{"formula": "SiBr2 adsorbed on Si-terminated Mo3Si(110)", "xc": "detailed balance with unit sticking on optB88-vdW//rev-vdW-DF2", "remark": "the same calculation in rev-vdW-DF2 missed its lab check on binding energies; some starts fell apart, so it may be short-lived", "base-10 logarithm of the desorption rate constant in s⁻¹ at 200 °C": -8.1, "base-10 logarithm of the desorption rate constant in s⁻¹ at 300 °C": -3.7, "base-10 logarithm of the desorption rate constant in s⁻¹ at 400 °C": -0.7}
{"formula": "hafnium dioxide", "sg": "Pca21", "case": "Mg at an interstitial site", "xc": "r2SCAN with HSE06 band edges + a polaron self-interaction correction", "remark": "the carriers may be the host's own; a lower state may be missing; a charge may not be stable; the host's gap may be too narrow; the carriers probably lie mostly on the host's atoms", "(+/2+) double donor level above the valence band [eV]": 4.86, "(+/2+) double donor level below the conduction band [eV]": 1.22, "(0/+) donor level above the valence band [eV]": 4.96, "(0/+) donor level below the conduction band [eV]": 1.13}
{"formula": "missing N atom near the SiO2-on-Si3N4 interface", "case": "distance to interface 1 = 4.6 Å, in a-Si3N4, Si coordination number 3", "xc": "TASK", "remark": "one site in one model; shallow levels aren't counted", "most stable defect charge state with the Fermi energy at the amorphous Si3N4 valence-band edge [e]": 1, "stable charge state with the Fermi level at the conduction band minimum of a-Si3N4 [e]": -3}
{"formula": "the second intermediate in the aqueous cleavage of the Si-O bond of SiH2(OSiH3)-OSiH3 (a cluster model of hydrogen silsesquioxane) by water", "case": "3 further explicit waters, in pure water, associative path; at this point: adduct", "xc": "B3LYP-D4/C-PCM", "Si–O_LG distance (LG: leaving group) [Å]": 1.890}
{"formula": "elementary step CH3CH2CH2CH* → CH3CH2CH2C* + H* at the Al/Sc-terminated (111) surface of Al3Sc", "xc": "optB88-vdW//rev-vdW-DF2", "remark": "the same calculation in rev-vdW-DF2 missed its lab check", "E_TS − E_IS, with the adsorbed reactant as initial state [eV]": 1.22}
{"formula": "Cl on O's site in amorphous In-Ga-Zn oxide (In:Ga:Zn = 5:1:6)", "case": "mean over sites, Fermi level at the conduction band minimum, against ½Cl2 and ½O2", "xc": "HSE", "remark": "a learned potential made the glass; not checked against measurements; some sites trap no further electrons", "defect formation energy, q = +1 [eV]": 1.34}
{"formula": "amorphous InGaZnO4 surface bearing 6.9 OH groups per nm²", "case": "reaction O-H* + Si2Cl6 → O-Si(SiCl3)Cl2* + HCl (first ligand exchange; SiCl3 = trichlorosilyl), cell cross-section 1.16 nm² parallel to the surface", "xc": "r2SCAN+rVV10", "remark": "one patch of a glass that a learned potential made", "new Si-O bond length in the product [Å]": 1.58}
{"formula": "the aqueous cleavage of the Si-Ge bond of SiH2(GeH3)-GeH3 (a cluster model of SiGe) by water (helped by NH3)", "case": "3 further explicit waters, etchant at 1 mol/L, direct path with no adduct", "xc": "PBE0-D3(BJ)/SMD//B3LYP-D4", "remark": "this method missed its lab check; ωB97M-V's barriers for Ge and SiGe are far above those from measured etch rates", "free energy of activation ΔG_act (25 °C, max. rise from reactants or any prior minimum) [kJ mol⁻¹]": 74.2, "base-10 logarithm of the per-bond Eyring rate in s⁻¹ at 25 °C and an etchant concentration of 1 mol L⁻¹": -0.2}
{"formula": "CH3C(CH)O adsorbed on the Rh(111) surface", "xc": "r2SCAN+rVV10//rev-vdW-DF2", "remark": "the same calculation in rev-vdW-DF2 missed its lab check; the slab's lower magnetic state isn't used", "formation energy w.r.t. CH4(g) + H2O(g) + H2(g) [eV]": 2.62}
{"formula": "polar orthorhombic (Pca21) HfO2 with Ca on 6.25% of the cation sites and compensating vacancies on 3.12% of the O sites", "case": "stress-free, one quasi-random Hf30Ca2O62 cell, uniform polarization reversal through the tetragonal structure", "xc": "LDA", "remark": "not checked against measurements; the tetragonal structure is distorted", "activation barrier for ferroelectric switching [meV per formula unit]": 54.0, "relative energy of the reversed state (initial state = 0, dopants not redistributed) [meV per formula unit]": 38.3, "ferroelectric polarization P_s along c, half of the total reversal 2P_s [μC cm⁻²]": 47.1}
{"formula": "amorphous 2:1:1 indium-gallium-zinc oxide", "case": "In atom (neighbours O at 2.04, 2.04, 2.18, 2.18 and 2.29 Å; nearest metal Zn at 2.92 Å; 2.57 Å from the defect) at interstitial H (charge +1; as a hydroxyl; nearest metals In at 2.6 Å, Ga at 2.6 Å, In at 2.7 Å, Ga at 2.8 Å and In at 2.8 Å)", "xc": "HSE06 on r2SCAN geometries", "remark": "such values missed their lab check, which had only other elements; a learned potential made the glass", "C_Q (e²qQ/h) of ¹¹⁵In [MHz]": -310, "asymmetry parameter of the nuclear quadrupole interaction": 0.61}
{"formula": "bare C54-TiSi2(001)", "case": "S atom (bonded to 2 C, and to Ti of the surface) of intact adsorbed thiophene, coverage 0.64 per nm²", "xc": "r2SCAN+rVV10", "remark": "the thin slab distorts; the surface is metastable, as it has a lower form", "length of the S–C bond [Å]": 1.84, "S–Ti bond length to the surface [Å]": 2.65, "vertical offset Δz from the highest non-H atom of the pre-adsorption surface [Å]": 2.4}
{"formula": "Mn at the Σ3 (111)[1-10] symmetric tilt grain boundary in bcc Mo", "case": "on Mo sites, solute coverage 5.82 atoms/nm²", "xc": "PBEsol + Landauer transport", "remark": "the same calculation in r2SCAN missed its lab check on pure metals' clean boundaries; the functionals differ widely on the added resistance; what a magnetic solute adds depends strongly on the functional; the functionals differ on the solute's moment; may not be converged; its magnetic state is unsure", "additional specific resistance due to the solute [fΩ m²]": 0.34, "resistance–area product (RA) [fΩ m²]": 1.11, "R̄ [%]": 58.2, "specific Landauer conductance (per unit area) [×10¹⁵ S/m²]": 0.5228}
{"formula": "zinc(II) oxide", "case": "complex formed by an Al atom occupying a Zn lattice site and the Zn vacancy, ground-state structure at each charge state q", "xc": "HSEsol", "remark": "not checked against measurements", "lowest eigenvalue of the elastic dipole tensor in charge state +1, with the Fermi level at the VBM (positive for lattice expansion) [eV]": -0.3, "P_2 (principal elastic dipole components ordered P_1 ≤ P_2 ≤ P_3, positive = expansive), q = +1, E_F = E_VBM [eV]": 1.2, "P_max(q = +1, E_F = E_VBM), largest eigenvalue of the elastic dipole tensor (positive = expansion) [eV]": 2.0}
{"formula": "tungsten", "sg": "Im-3m", "case": "In solute–vacancy exchange jump into a neighboring W site, migration path of 2.74 Å, initial-to-final site vector (0.5, 0.5, 0.5) in crystal coordinates", "xc": "r2SCAN + a wind-force scattering model", "remark": "this method missed its lab check; the calculated sign isn't robust; its sign is often wrong in transition metals", "electron-wind coefficient K = Z*_wind ρ for current along the jump (negative for a push along the electron flow) [uOhm cm]": 16}
{"formula": "perovskite (BaTiO3)_8 containing 1 substitutional Ge at Ti positions", "case": "monodomain R3m crystal, stress-free lattice, a ≤ b ≤ c in the pseudocubic frame, fixed-strain values at 0 K", "xc": "r2SCAN+rVV10 with PBEsol's Born charges and ε∞", "remark": "this method missed its lab check; the cell is polar, so this may be a frozen ferroelectric's response", "isotropic average of the static dielectric tensor": 66.5, "ε_s along a": 66.5, "b-axis static dielectric constant": 66.5, "ε_c(0)": 66.5}